Compound	Symmetry	System	Method	Result
RuMoNb₆(100) surface	No. 139	d_slab = 9.1 Å	HSE	density of states within about 0.2 eV of the Fermi energy 0.726 states/eV per atom
A15 AlMo₃	No. 223	As on the Mo site, 1 in every 24 substituted	r2SCAN-L	density of states within about 0.4 eV of the Fermi energy 0.531 states/eV per atom